Within r²SCAN, A15 Zr3Sn (Pm-3n) is found to have a modulus of rigidity of 48 GPa and an E of 126 GPa. Sn2VWO6 (P1, No. 1) was studied in r²SCAN+rVV10, where its modulus of rigidity equals 34 GPa and its E equals 81 GPa. Li5EuGe2 (R-3m, No. 166) was studied in r²SCAN+rVV10, where its modulus of rigidity equals 16.5 GPa and its E equals 42 GPa. Within r²SCAN, HfVF6 (R-3, No. 148) is found to have a modulus of rigidity of 16.2 GPa and an E of 27 GPa. Fe2NiSi6 (Cmmm) was studied in r²SCAN, where its modulus of rigidity equals 114 GPa and its E equals 279 GPa. Within r²SCAN, NbVS2 (P2_1/m, No. 11) (nonmagnetic calculation) is found to have a modulus of rigidity of 84 GPa and an E of 211 GPa. Within r²SCAN, Zr3Bi2Te (P6_3/mmc, No. 194) (nonmagnetic calculation) is found to have a modulus of rigidity of 37 GPa and an E of 97 GPa. Ba2TlIn (Fm-3m, No. 225) was studied in r²SCAN, where its modulus of rigidity equals 16.4 GPa and its E equals 40 GPa. Within r²SCAN+rVV10, vanadium oxyphosphate (P4/nmm, No. 129) is found to have a modulus of rigidity of 48 GPa and an E of 119 GPa. Be4CoS5 (I-4, No. 82) was studied in r²SCAN, where its modulus of rigidity equals 59 GPa and its E equals 147 GPa. Cs2Cd3GeAs4 (C222, No. 21) was studied in r²SCAN+rVV10, where its modulus of rigidity equals 16 GPa and its E equals 41 GPa. Within r²SCAN+rVV10, PbMgGe2O6 (R-3, No. 148) is found to have a modulus of rigidity of 45 GPa and an E of 110 GPa.